Calculations on the dissociation of adsorbed SiI3CH3 into adsorbed CH3 and SiI3 on the Si-terminated C54 TiSi2(111) surface with rev-vdW-DF2 (remark: this method missed its lab check; only an estimate, as no saddle converged) yield an activation energy from the adsorbed reactant of 1.22 eV and a saddle-point energy with respect to the gaseous reactant of 0.54 eV. Calculations on the reaction Ni(CH2CHCH2)(Cp)* → Ni(cyclo[CCHCHCHCH])(CH2CHCH2)* + H* on Ni(111) with r2SCAN+rVV10//rev-vdW-DF2 (remark: the same calculation in rev-vdW-DF2 missed its lab check) yield an activation energy from the adsorbed reactant of 0.50 eV and a saddle-point energy with respect to the gaseous reactant of -0.68 eV. With optB88-vdW//rev-vdW-DF2, we obtain for Ru–CO bond cleavage in adsorbed Ru(CO), giving Ru* + CO*, on Ru(10-15) (remark: the same calculation in rev-vdW-DF2 missed its lab check; an earlier saddle may be higher) an activation energy from the adsorbed reactant of 0.19 eV. With optB88-vdW//rev-vdW-DF2, we obtain for the reaction AlH(CH3)Cl* → AlH(CH3)* + Cl* on Al/Ir-terminated IrAl(110) (remark: the same calculation in rev-vdW-DF2 missed its lab check; a bond is so stretched that an adsorbate may be little more than its pieces; the top lies below the separated reactants or products) an activation energy from the adsorbed reactant of 0.29 eV. With rev-vdW-DF2, we obtain for the H-transfer step from adsorbed NH3 to the Pt(111) surface, NH3* → NH2* + H* (remark: this method missed its lab check) an activation energy from the adsorbed reactant of 1.38 eV and a saddle-point energy with respect to the gaseous reactant of 0.19 eV. Calculations on the elementary step SiH3* → SiH2* + H* at the Co/Si-terminated (100) surface of CoSi with rev-vdW-DF2 (remark: this method missed its lab check) yield an activation energy from the adsorbed reactant of 0.20 eV. Calculations on breakdown of CH2C(C)O already adsorbed on rhodium (111) into CH2CO* and adsorbed C with optB88-vdW//rev-vdW-DF2 (remark: the same calculation in rev-vdW-DF2 missed its lab check) yield an activation energy from the adsorbed reactant of 0.54 eV. With rev-vdW-DF2, we obtain for Al–acac bond cleavage (Al(acac)* → Al* + acac*) on the Ir(111) facet (acac: acetylacetonate) (remark: this method missed its lab check; DFT didn't follow the whole path) an activation energy from the adsorbed reactant of 1.98 eV. Calculations on the O-transfer step from adsorbed MoOBr to the Mo(111) surface, MoOBr* → MoBr* + O* with r2SCAN+rVV10//rev-vdW-DF2 (remark: the same calculation in rev-vdW-DF2 missed its lab check) yield an activation energy from the adsorbed reactant of 0.84 eV. With optB88-vdW//rev-vdW-DF2, we obtain for Si2Cl6* → 2 SiCl3* on Si-terminated NbSi2(10-12) (remark: the same calculation in rev-vdW-DF2 missed its lab check; the path may rise further; only an estimate, as no saddle converged) an activation energy from the adsorbed reactant of 0.35 eV and a saddle-point energy with respect to the gaseous reactant of -0.32 eV. With RPBE//rev-vdW-DF2, we obtain for the dissociation step *Ti(HF)NF → *TiNF + *HF on the (100) facet of TiN terminated by both N and Ti (remark: freeing the products takes more than this barrier; a reactant or product has no intact minimum) an activation energy from the adsorbed reactant of 0.25 eV. Calculations on MoCl5* dissociation into MoCl4* and Cl* on the Si-terminated (112) surface of tetragonal MoSi2 with 7.3 preadsorbed H atoms per nm² (1.24 nm² cell) with RPBE//rev-vdW-DF2 (remark: the layer rearranges into a higher form than its reference, and a lower one may exist; it may split as it lands; the surface itself rearranges) yield an activation energy from the adsorbed reactant of 0.64 eV. Calculations on the splitting of surface-bound Si2Cl6 into adsorbed SiCl2SiCl3 and one chlorine adatom on the silicon-terminated (111) face of CoSi2 precovered with 2.7 cobalt atoms per square nanometer (1.12 nm² cell) with r2SCAN+rVV10//rev-vdW-DF2 (remark: the same calculation in rev-vdW-DF2 missed its lab check on clean surfaces' barriers; may include the slab's own magnetism; DFT didn't follow the whole path; the saddle is mainly another motion than the bond's breaking) yield an activation energy from the adsorbed reactant of 0.07 eV and a saddle-point energy with respect to the gaseous reactant of -0.78 eV. With RPBE//rev-vdW-DF2, we obtain for the reaction SiN(C(CH3)(NCH(CH3)2))(CH(CH3)2)* → iPr-amd* + Si* on Ni/Si-terminated NiSi(111) (iPr-amd: N,N'-diisopropylacetamidinate) (remark: the barrier may be too low, as DFT didn't follow the whole path) an activation energy from the adsorbed reactant of 0.91 eV. Calculations on CH2NC* dissociation to CH2* + CN* on β-Mo2N(001) (Mo/N termination) with optB88-vdW//rev-vdW-DF2 (remark: the same calculation in rev-vdW-DF2 missed its lab check; the program warned about an electronic state) yield an activation energy from the adsorbed reactant of 1.13 eV. Calculations on the reaction cyclo[CCHCHCHCH]* → CHCHCHCHC* on Si-terminated TiSi(210) (axes b < c < a) with rev-vdW-DF2 (remark: this method missed its lab check; a much lower path may exist) yield an activation energy from the adsorbed reactant of 1.72 eV. Calculations on the reaction Ni(tmeda)Cl2* → Ni(tmeda)Cl* + Cl* on Al/Ni-terminated NiAl(110) (tmeda: tetramethylethylenediamine) with r2SCAN+rVV10//rev-vdW-DF2 (remark: the same calculation in rev-vdW-DF2 missed its lab check; may be bound too weakly, as this method favours another spin; further bonds break past the saddle) yield an activation energy from the adsorbed reactant of 0.26 eV and a saddle-point energy with respect to the gaseous reactant of -1.18 eV. With rev-vdW-DF2, we obtain for the reaction Hf(N(CH3)2)(NH)* → Hf(HN(CH3)2)N* on Hf/N-terminated HfN(100) (remark: this method missed its lab check; the program warned about an electronic state) an activation energy from the adsorbed reactant of 2.14 eV. Calculations on the surface reaction SiHOCH(CH2N(CH3)2)(CH3)(ads) → dmap(ads) + SiH(ads) on δ-Ni2Si(100) (Ni termination, b < a < c) (dmap: 1-dimethylamino-2-propoxide) with r2SCAN+rVV10//rev-vdW-DF2 (remark: the same calculation in rev-vdW-DF2 missed its lab check) yield an activation energy from the adsorbed reactant of 0.75 eV. Calculations on the elementary step AlCl3* → AlCl2* + Cl* at the Al/Rh-terminated (110) surface of RhAl with r2SCAN+rVV10//rev-vdW-DF2 (remark: the same calculation in rev-vdW-DF2 missed its lab check; it probably has a faster way to split; the top lies below the separated reactants or products) yield an activation energy from the adsorbed reactant of -0.07 eV and a saddle-point energy with respect to the gaseous reactant of -2.21 eV. With RPBE//rev-vdW-DF2, we obtain for SiH3CH2CHCH2(ads) → CH2CHCH2(ads) + SiH3(ads) on PtSi(011) with Si termination, axes b < a < c an activation energy from the adsorbed reactant of 1.07 eV and a saddle-point energy with respect to the gaseous reactant of 0.27 eV. Calculations on the reaction cyclo[CH2CH2CH2CH2CH2]* → cyclo[CH2CH2CH2CH2CH]* + H* on Al/Sc-terminated Al3Sc(111) with rev-vdW-DF2 (remark: this method missed its lab check) yield an activation energy from the adsorbed reactant of 1.09 eV and a saddle-point energy with respect to the gaseous reactant of 0.62 eV. With optB88-vdW//rev-vdW-DF2, we obtain for the reaction Cu(dmap)2* → Cu(dmap)* + dmap* on Al-terminated θ-CuAl2(001) precovered with 5.5 CH3 per nm² (1.83 nm² cell, dmap: 1-dimethylamino-2-propoxide) (remark: the same calculation in rev-vdW-DF2 missed its lab check on clean surfaces' barriers; the surface itself rearranges; the layer rearranges into a higher form than its reference, and a lower one may exist) an activation energy from the adsorbed reactant of 0.17 eV and a saddle-point energy with respect to the gaseous reactant of -3.79 eV. Calculations on SiCH3* -> CH3* + Si* on TaSi2(10-12) with Si termination with optB88-vdW//rev-vdW-DF2 (remark: the same calculation in rev-vdW-DF2 missed its lab check) yield an activation energy from the adsorbed reactant of 1.59 eV. With RPBE//rev-vdW-DF2, we obtain for the decomposition of surface-bound SiHCH3 to surface-bound CH3 and SiH on silicon-terminated Mo3Si(110) an activation energy from the adsorbed reactant of 1.26 eV. Calculations on Ta(CH3O)2(NH3)* dissociation into Ta(CH3O)2* + NH3* on the nitrogen-terminated (10-11) surface of ε-TaN with rev-vdW-DF2 (remark: this method missed its lab check; the barrier may be too low, as DFT didn't follow the whole path) yield an activation energy from the adsorbed reactant of 0.43 eV. Calculations on the reaction Al(N(CH3)2)3I* → Al(N(CH3)2)3* + I* on Al-terminated γ-TiAl(110) with optB88-vdW//rev-vdW-DF2 (remark: the same calculation in rev-vdW-DF2 missed its lab check) yield an activation energy from the adsorbed reactant of 0.85 eV. With rev-vdW-DF2, we obtain for cleavage of hydrogen from surface-bound CH3NH, with CH2NH and H both staying adsorbed, on NiSi2(111) terminated by silicon (remark: this method missed its lab check) an activation energy from the adsorbed reactant of 1.04 eV. Calculations on the H-transfer step from adsorbed CH2OH to the W(110) surface, CH2OH* → HCHO* + H* with RPBE//rev-vdW-DF2 yield an activation energy from the adsorbed reactant of 0.54 eV. With optB88-vdW//rev-vdW-DF2, we obtain for the surface reaction cyclo[C(CH2)CHCHCHCH](ads) → cyclo[C(CH2)CCHCHCH](ads) + H(ads) on ScSi(010) with Sc/Si termination (cell with c < a < b) (remark: the same calculation in rev-vdW-DF2 missed its lab check) an activation energy from the adsorbed reactant of 1.62 eV and a saddle-point energy with respect to the gaseous reactant of -1.58 eV.